AgNO3 in R3c, -2% uniaxial strain along [0001]
functional: PBEsol
strain energy: 0.462 meV per atom
stress along the uniaxial loading direction (positive for tension): -0.389 GPa

scandium indium hafnium nitride Sc<sub>2</sub>InHf<sub>2</sub>N<sub>5</sub> in R-3m, no. 166, +2% [11-20] uniaxial strain
functional: MACE-MPA-0 (machine-learned potential)
strain energy: 4.832 meV per atom
stress along the uniaxial loading direction (positive for tension): 5.652 GPa

AlGaNP in Pm, no. 6, applied [001]–[100] shear of +2.25%
functional: r2SCAN
strain energy: 1.400 meV per atom
shear component of the stress tensor: 1.290 GPa

Cd<sub>2</sub>Hg<sub>2</sub>SeTe<sub>3</sub> in R3m, no. 160, (0001)-plane biaxial strain: -0.75%
functional: PET-MAD-S 1.6+D3(BJ) (machine-learned potential)
strain energy: 0.837 meV per atom
mean in-plane stress σ<sub>∥</sub> (positive = tensile): -0.547 GPa

InGaSeTe in P-3m1, no. 164, (0001)-plane biaxial strain: +1%
functional: optB88-vdW
strain energy: 1.449 meV per atom
mean in-plane stress σ<sub>∥</sub> (positive = tensile): 0.648 GPa

Nb<sub>5</sub>C<sub>2</sub>N<sub>3</sub> in Immm, no. 71, (001)-plane biaxial strain: +2.4%
functional: PET-OMAD-S (machine-learned potential)
strain energy: 18.52 meV per atom
mean in-plane stress σ<sub>∥</sub> (positive = tensile): 11.00 GPa

barium titanium tin oxide Ba<sub>3</sub>Ti<sub>2</sub>SnO<sub>9</sub> in Pmm2, no. 25, +4.5% [010] uniaxial strain
functional: rigid-ion Morse (force field)
remark: doubtful
strain energy: 12.03 meV per atom
stress along the uniaxial loading direction (positive for tension): 6.169 GPa

Ga<sub>4</sub>Al<sub>2</sub>P<sub>5</sub>As in Cm, no. 8, (001)-plane biaxial strain: +2%, cell clamped out of plane
functional: GFN1-xTB (tight binding)
strain energy: 8.329 meV per atom
mean in-plane stress σ<sub>∥</sub> (positive = tensile): 2.872 GPa

hexagonal CsMgCl3 in P63/mmc, -4.5% biaxial strain in the (0001) plane, other dimensions held
functional: revTPSS
strain energy: 14.93 meV per atom
mean in-plane stress σ<sub>∥</sub> (positive = tensile): -2.000 GPa

cadmium mercury selenide Cd<sub>4</sub>HgSe<sub>5</sub> in P3m1, no. 156, (0001)-plane biaxial strain: +2.4%
functional: r2SCAN
strain energy: 7.898 meV per atom
mean in-plane stress σ<sub>∥</sub> (positive = tensile): 1.894 GPa

cadmium mercury bromide CdHgBr<sub>4</sub> in P-4m2, no. 115, (001)-plane biaxial strain: -0.75%
functional: LDA
strain energy: 0.214 meV per atom
mean in-plane stress σ<sub>∥</sub> (positive = tensile): -0.137 GPa

ilmenite NaSbO3 in R-3, -1.2% biaxial strain in the (0001) plane
functional: PBE
strain energy: 3.600 meV per atom
mean in-plane stress σ<sub>∥</sub> (positive = tensile): -3.341 GPa